Calculated properties

HSE06-D3(BJ)//r2SCAN+rVV10 gives the reaction TiCl4 → TiCl3* + Cl* (dissociative adsorption) on bare Cu2O(111) (cell area 1.24 nm²) (remark: other bonds change too) a calculated band gap of the thin slab with adsorbed products (surface states included) of 1.08 eV. r2SCAN+rVV10 predicts that antipolar orthorhombic (Pbca) ZrO2 with In on 6.25% of the cation sites and compensating vacancies on 1.56% of the O sites (clamped to the polar phase's (111) plane at 0% biaxial strain, in its own lowest orientation, one quasi-random Zr30In2O63 cell) has a volume/cation of 33.91 Å3 and a mean in-plane stress (tensile positive) of 0.9 GPa. r2SCAN gives B on Ga's site next to Cd on Ga's site in wurtzite GaN [P63mc] (charge -1, C1 symmetry, local vibrational mode: the 3rd highest of 7) (remark: may lie within the host's longitudinal optical band) a harmonic vibrational frequency shift on substituting ¹⁰B for the defect's ¹¹B of 9.4 1/cm. one-shot HSE06 on r2SCAN+rVV10 orbitals and geometries predicts that a free-standing (001) film of 6 cation layers cut from polar orthorhombic (Pca21) ZrO2 (polar axis c, 1×2 cell, with 2 × (OH⁻ added on the positive face and H⁺ added on the negative face), doped with 1 Al for Zr and 1 F for O per 53 Å² cell, dopants in the outermost cation layer at the polarization's positive face) (remark: not checked against measurements; sensitive to the arrangement of H; the k-mesh can miss a band edge) has an ionization potential of the positively poled surface of 7.50 eV, an ionisation energy I of the surface with negative bound charge of 6.68 eV, an EA of the positively polarized surface of 2.12 eV, an electron affinity of the negative polar surface of 1.29 eV and a calculated bandgap (counting any surface states) of 5.38 eV. r2SCAN predicts that non-polar orthorhombic (Pbcn) HfO2 with La on 12.5% of the cation sites and compensating vacancies on 3.12% of the O sites, with the dopants filling adjacent cation planes in turn, normal to the polar phase's c axis (Hf₂₈La₄O₆₂ periodic cell, no epitaxial constraint, relaxed lattice) (remark: not checked against measurements) has a calculated bandgap (counting any defect levels) of 3.87 eV. LAK with a full core hole on r2SCAN geometries gives an O atom (neighbours Zn at 1.99 Å (which has 4 O), Zn at 2.01 Å (4 O), Zn at 2.01 Å (4 O), In at 2.08 Å (4 O); 2.63 Å from the defect) at an O vacancy (charge 0; the missing O was bonded to 2 In and 1 Zn; nearest metals In at 1.6 Å, Zn at 1.6 Å, In at 2.1 Å, Zn at 2.9 Å and Zn at 3.2 Å) in amorphous In-Zn oxide (In:Zn = 1:2) (remark: such values missed their lab check; a learned potential made the glass) an oxygen K-edge absorption threshold shift ΔE relative to the same atom in the absence of the defect of -0.75 eV and an O K-edge absorption centroid shift relative to the same atom without the defect of -0.18 eV. HSE06 predicts that a cobalt-on-titanium substitution in anatase titanium(IV) oxide (charge +1, spin 1, about Cs symmetry, nucleus: Co with 6 O at 1.77 to 1.94 Å, part of the defect and with the most spin) (remark: transition-metal guests' couplings missed their lab check; a lower, rearranged state exists; the orbital term is left out, and may be large) has a ⁵⁹Co Fermi contact coupling constant of -84.2 MHz and an axial hyperfine interaction constant b for Co-59 (A∥ = a + 2b) of -82.7 MHz. r2SCAN ΔSCF on r2SCAN+rVV10 geometries gives a C atom (in C5H5; bonded to H and 2 C, and to W of the surface; C-C 1.47 to 1.48 Å, C-surface W 2.36 Å; one of 2 alike) of the adsorbed product of the step CoCp2 → Co(C5H5)* + C5H5* on adsorbate-free W (110) facet (θ = 0.88 nm⁻²) (remark: its lab check passed, but had no case like this; the product may have lower forms) a BE(C 1s) relative to the Fermi edge with single-line experimental calibration of 284.21 eV. ωB97M-V//ωB97X-D3(BJ) gives the vapor-phase ligand metathesis of IrCl₃ with Al(C₂H₅)₃ giving Ir(C₂H₅)Cl₂ and Al(C₂H₅)₂Cl (remark: not checked against measurements; a species has a lower, rearranged form; strong spin-orbit coupling is left out) a heat of reaction ΔH at 298 K of -191.8 kJ mol⁻¹, a Gibbs free energy of the products relative to the reactants at 100 °C and 1 bar of -194.2 kJ mol⁻¹, a Gibbs free energy of the products relative to the reactants at 200 °C and 1 bar of -195.1 kJ mol⁻¹, a Gibbs free energy of the products relative to the reactants at 300 °C and 1 bar of -196.1 kJ mol⁻¹ and a Gibbs free energy of the products relative to the reactants at 400 °C and 1 bar of -197.1 kJ mol⁻¹. r2SCAN predicts that a silicon-on-zinc substitution in S₃SeZn₄ [#215] (alloy with ordered site occupancies) has a nearest-neighbor Si-S distance (charge state +2) of 2.17 Å and an off-center displacement of Si (charge state +2) of 0.03 Å. harmonic transition-state theory on rev-vdW-DF2 gives the reaction Ir(CH2CHCHCH2)(Cp)* → Ir(cyclo[CCHCHCHCH])(CH2CHCHCH2)* + H* on Ir(211) precovered with 1.6 (Cp) per nm² (1.82 nm² cell) (remark: this method missed its lab check on clean surfaces' barriers; the barrier may be too high, as the path starts above the reactants' lowest state; may be too fast, as any rise to the separated fragments isn't counted) a log10 of the forward rate coefficient in s⁻¹ at 200 °C of 4.9, a log10 of the forward rate coefficient in s⁻¹ at 300 °C of 6.1, a log10 of the forward rate coefficient in s⁻¹ at 400 °C of 7.0 and a log10(sr) at 300 °C, with sr the reactive sticking coefficient without blocking by the layer of 0.0. a mean-field microkinetic model on r2SCAN+rVV10//rev-vdW-DF2 (worse than guessing on published processes) predicts that thermal ALD of Ni on Ni(111) from Ni(iPr-dad)2, then O₂, then CH₃OH (doses: 10 Pa for 2 s then 100 Pa for 10 s then 100 Pa for 10 s, with 5 s purges, iPr-dad: 1,4-diisopropyl-1,4-diazabutadiene) (remark: this model missed its lab check; the model has no sink for the precursor's carbon, so any that stays limits growth; no sign that the precursor is stable; saturation is unsure, as dense layers rebuild the surface) has an upper temperature limit of the ALD window (scanned from 50 to 400 °C) of 400 °C. r2SCAN with half a core hole predicts that an O atom (neighbours Ga at 1.88 Å (which has 4 O), Ga at 1.89 Å (5 O), Ga at 1.91 Å (5 O)) in a-InGaO (In:Ga = 1:5) (no defects, quench #5, broadening = 1 eV, energy calibrated to expt. ZnO peak) (remark: not checked against measurements; a learned potential made the glass) has an O K-edge absorption cross section at the 1st of 3 peaks of 1.45 Mb, a σ_abs at O K-edge peak 2 of 3 of 0.81 Mb and an oxygen K-edge X-ray absorption cross section at peak 3 of 3 of 0.56 Mb. r2SCAN on HSE06 geometries predicts that a beryllium-on-gallium substitution next to a zirconium-on-gallium substitution in beta-gallia [#12] (q = +1, S = 1/2, 4-fold and 6-fold coordinated Ga sites with mean O–Ga distances of 1.84 and 2.00 Å, approximate C1 symmetry) has a total beryllium spin population of -0.01 electrons, a total gallium spin population of -0.02 electrons, a total oxygen spin population of 1.03 electrons and a total zirconium spin population of 0.00 electrons. r2SCAN with semicore states predicts that an O atom (bonded to 1 In, 2 Ga and 1 Zn at 1.85 to 2.22 Å) in a-In–Ga–Zn–O with cation ratio In:Ga:Zn = 2:3:1 (defect-free, melt-quenched sample 7) (remark: such values missed their lab check; a learned potential made the glass) has a ¹⁷O C_Q of 2.45 MHz. PBEsol gives Ru substituting for Al at the Σ5 (210)[001] symmetric tilt grain boundary in CsCl-type RuAl (0.84 solute atoms per nm²) (remark: the functionals differ on the solute's moment) a Ru impurity moment of 0.00 μ_B.